We ran SCAN on tetragonal Ag2Te4W (space group I-42m, #121) and found that its average electron effective mass is 0.62 m_e.